Al₇N₈Sc [Cm], Sn replacing Sc, an ordered alloy by HSE06 (remark: the host's gap may be too narrow; this method missed its lab check) -> transition level (+/-) above Ev 4.68 eV, transition level (+/-) below Ec 0.70 eV
the reaction AlH2(acac)* → AlH2* + acac* on Ir(111), acac: acetylacetonate by rev-vdW-DF2 (remark: this method missed its lab check; the path may rise further; the barrier may be far too high, as the path may not begin at the reactant's lowest pose; only an estimate, as no saddle converged) -> Ea,app (from the gas-phase reactant) -0.18 eV